Calculated properties

Compound  Case  Functional  Remark  Result
(101)-oriented alpha-cristobalite SiO₂ with 4.9 Q3 Si-OH surface sites per nm²  cell's unreacted O-H bonds (3, held in place) around the step O-H* + HfBr4 → O-HfBr3* + HBr, simulation cell of 1.6 nm²  PBEsol Born charges  not checked against measurements; rough, from few k-points  total integrated IR intensity of their stretching bands before the step (out-of-plane polarization) 22 km/mol
H-terminated Si(110) (apart from the reaction site)  cell's unreacted Si-H bonds (8, held in place) around the step Si2H6(g) → SiH3* + SiH3* (at two bonded surface atoms (bare Ge and bare Ge)), simulation cell of 1.3 nm²  PBEsol Born charges  not checked against measurements; rough, from few k-points  total integrated IR intensity of their stretching bands before the step (out-of-plane polarization) 58 km/mol
hydroxylated α-Al2O3(0001), with 15.3 bridging OH per nm²  cell's unreacted O-H bonds (15, held in place) around the step O-H* + HfCl4 → O-HfCl3* + HCl, 1.4 nm² cell  PBEsol Born charges  not checked against measurements; the product may have lower forms; rough, from few k-points  total IR int. of their str. modes (after step, out-of-plane E-field) 100 km/mol
4H-SiC(0001) with 1 ML of H atop the surface Si atoms  cell's unreacted Si-H bonds (7, held in place) around the step Si-H* + HfCl4 → Si-HfCl3* + HCl, simulation cell of 1.0 nm²  PBEsol Born charges  not checked against measurements; rough, from few k-points  total integrated IR intensity of their stretching bands before the step (out-of-plane polarization) 104 km/mol
otherwise H-covered Ge(110)  cell's unreacted Ge-H bonds (9, held in place) around the step PH3(g) → PH2* + H* (at two bonded surface atoms (bare Ge and bare Ge)), 1.4 nm² cell  PBEsol Born charges  not checked against measurements; the product may have lower forms; rough, from few k-points  total IR int. of their str. modes (after step, out-of-plane E-field) 120 km/mol